- the gas-phase dissociative ionization e⁻ + YCl2(OiPr) → YCl2 + OiPr⁺ (rearranged) + 2 e⁻: CCSD(T)//ωB97X-D3(BJ) (remark: not checked against measurements) thermodynamic threshold (T = 0 K) 10.92 eV
- gas-phase dissociative electron attachment e⁻ + MoO2Cl(NMe2) → MoO2(NMe2)⁻ + Cl: CCSD(T)//ωB97X-D3(BJ) (remark: not checked against measurements; some of this molecule's thresholds have a large triples correction) thermodynamic threshold (T = 0 K) 2.75 eV